C2H8FN4O4P (space group Cc, No. 9)
functional: DD-RSH-CAM
computed lowest direct band-gap energy E_dir: 9.659 eV